First-principles data

## α-quartz silicon(IV) oxide (space group P3₂21, #154), Bi_{Si}, charge 0, spin 1/2, about C1 symmetry, nucleus: O with 1 Si at 1.62 Å and 1 Bi at 2.11 Å, with the most spin
HSE06 hybrid DFT results
remark: the sign means little, as η is near 1
¹⁷O quadrupolar coupling constant CQ: -5.73 MHz
ηQ: 0.96

## monoclinic ZrO2 (space group P21/c), F on O's site next to Sr on Zr's site, charge 0, spin 1/2, on the O site with 3 Zr at a mean 2.09 Å, about C1 symmetry, nucleus: O with 2 Zr at 2.05 to 2.12 Å, 1 O at 2.09 Å and 1 Sr at 2.38 Å, with the most spin
r2SCAN on HSE06 geometries results
remark: this charge is never the stable one
¹⁷O quadrupolar coupling constant CQ: -8.35 MHz
net spin within the atom's Voronoi cell: 0.529 electrons

## cassiterite (tin(IV) oxide), vanadium on the tin site, charge 0, spin 1/2, about D2h symmetry, nucleus: O with 1 V at 1.95 Å and 2 Sn at 2.10 Å, 1.95 Å from the atom with the most spin, mean of 2 alike
r2SCAN on HSE06 geometries results
¹⁷O quadrupolar coupling constant CQ: 4.98 MHz
net spin within the atom's Voronoi cell: -0.024 electrons

## monoclinic hafnium dioxide, Ca_{Hf}–W_{Hf} complex, charge -1, spin 1/2, about C1 symmetry, nucleus: O with 1 W at 1.90 Å, 1 Hf at 2.07 Å and 1 Ca at 2.38 Å, 1.9 Å from the atom with the most spin
r2SCAN on HSE06 geometries results
remark: the sign means little, as η is near 1
¹⁷O quadrupolar coupling constant CQ: -2.90 MHz

## argutite (germanium oxide), Y_{Ge}, charge +1, spin 1, about C2v symmetry, nucleus: O with 3 Ge at 1.87 to 1.92 Å, 2.55 Å from the atom with the most spin, mean of 4 alike
r2SCAN on HSE06 geometries results
¹⁷O quadrupolar coupling constant CQ: 7.03 MHz
net spin within the atom's Voronoi cell: 0.044 electrons

## wurtzite zinc monoxide (space group P6₃mc, #186), Cu_{Zn}–Mg_{Zn} complex, charge 0, spin 1/2, about C1 symmetry, nucleus: O with 1 Cu at 1.89 Å and 3 Zn at 1.99 Å, 1.89 Å from the atom with the most spin
r2SCAN on HSE06 geometries results
¹⁷O quadrupolar coupling constant CQ: -2.42 MHz
net spin within the atom's Voronoi cell: 0.132 electrons

## β-Ga2O3 (space group C2/m), Ti on Ga's site next to a vacancy of Ga, charge +1, spin 1/2, on the Ga site with 4 O at a mean 1.84 Å and the Ga site with 4 O at a mean 1.84 Å, about C2 symmetry, nucleus: O with 4 Ga at 1.88 to 2.09 Å, 2.79 Å from the atom with the most spin, mean of 2 alike
r2SCAN on HSE06 geometries results
remark: the ground state is unsure; may be spin-contaminated
¹⁷O quadrupolar coupling constant CQ: -2.19 MHz
net spin within the atom's Voronoi cell: 0.025 electrons

## ordered Hf₀.₅Zr₀.₅O₂ (space group Pc, #7), Ta_{Hf}, polar orthorhombic phase, Hf and Zr in alternate (001) planes, charge 0, spin 1/2, about C1 symmetry, nucleus: O with 1 Ta at 2.12 Å, 2 Zr at 2.15 to 2.25 Å and 1 Hf at 2.25 Å, 2.12 Å from the atom with the most spin
r2SCAN on HSE06 geometries results
¹⁷O quadrupolar coupling constant CQ: 0.91 MHz
net spin within the atom's Voronoi cell: 0.038 electrons

## hafnon (hafnium(IV) silicate), P_{Si}–Y_{Hf} complex, charge +1, spin 1/2, about Cs symmetry, nucleus: O with 1 Si at 1.60 Å and 2 Hf at 2.13 to 2.29 Å, 2.67 Å from the atom with the most spin, mean of 2 alike
PBEsol on HSE06 geometries results
remark: the sign means little, as η is near 1
¹⁷O quadrupolar coupling constant CQ: 1.79 MHz

## α-aluminium oxide, Ag_{Al}, charge 0, spin 1, about C3 symmetry, nucleus: O with 3 Al at 1.82 to 1.95 Å and 1 Ag at 2.04 Å, 2.04 Å from the atom with the most spin, mean of 3 alike
r2SCAN on HSE06 geometries results
¹⁷O quadrupolar coupling constant CQ: -3.24 MHz
net spin within the atom's Voronoi cell: 0.179 electrons

## anatase (titanium(IV) oxide), Co_{Ti}, charge -1, spin 2, about Cs symmetry, nucleus: O with 1 Co at 1.88 Å and 2 Ti at 1.92 to 1.97 Å, 1.88 Å from the atom with the most spin
r2SCAN on HSE06 geometries results
¹⁷O quadrupolar coupling constant CQ: -2.15 MHz
net spin within the atom's Voronoi cell: 0.196 electrons

## zirconium(IV) silicate (space group I4₁/amd, #141), P_{Si}, charge 0, spin 1/2, about Cs symmetry, nucleus: O with 1 Si at 1.61 Å and 2 Zr at 2.19 to 2.21 Å, 2.21 Å from the atom with the most spin, mean of 2 alike
HSE06 hybrid DFT results
remark: this charge is never the stable one; the sign means little, as η is near 1
¹⁷O quadrupolar coupling constant CQ: -2.71 MHz
ηQ: 0.93

## bixbyite yttrium(III) oxide, Ge_{Y}–Ge_{Y} complex, charge -1, spin 1/2, on the Y site with 6 O at a mean 2.28 Å and the Y site with 6 O at a mean 2.28 Å, about C1 symmetry, nucleus: O with 3 Y at 2.17 to 2.21 Å, 2.75 Å from the atom with the most spin
r2SCAN on HSE06 geometries results
remark: this charge is never the stable one
¹⁷O quadrupolar coupling constant CQ: 0.99 MHz
net spin within the atom's Voronoi cell: 0.034 electrons

## hexagonal boron nitride, O_{N}–O_{N} complex, at the measured lattice, charge -1, spin 1/2, about C1 symmetry, nucleus: O with 2 B at 1.40 to 1.41 Å, part of the defect, 1.41 Å from the atom with the most spin
r2SCAN on HSE06 geometries results
¹⁷O quadrupolar coupling constant CQ: 6.08 MHz
net spin within the atom's Voronoi cell: 0.079 electrons